DFT results

| Crystal | Space group | Case | Functional | Remark | Result |
|---|---|---|---|---|---|
| indium antimonate | No. 113 | - | optB86b-vdW | - | ΔH<sub>f</sub> -1.60 eV atom⁻¹ |
| Tl<sub>3</sub>BiO<sub>3</sub> | No. 8 | - | r2SCAN+rVV10 | - | magnetic moment 0.00 μ_B/atom |
| NaAcPo2 | R-3m | - | HSE | - | calculated minimum direct band gap 2.29 eV |
| Ti/GaP(110) interface with an interlayer of 3 atomic layers of Si | - | - | LDA | - | Φ<sub>Bn</sub> 1.60 eV; log10 of the midgap density of states 13.34 per eV and cm²; ideal work of separation 3.32 J/m2 |
| (1 0 0)-oriented half-Heusler LaAuPb surface | - | - | r²SCAN | - | ionization potential 3.55 eV |
| TiNb2SnH2 | Ama2 | (100) surface | r2SCAN+rVV10 | - | surface energy per unit area 2.07 J/m2 |
| (1 1 1)-oriented NiPtGe surface | No. 129 | ISPIN = 1 | r²SCAN | - | surface energy per unit area 1.20 J/m2 |
| ScAlCO | R-3m | (01-15) surface | r²SCAN | may be polar | surface energy per unit area 1.98 J/m2 |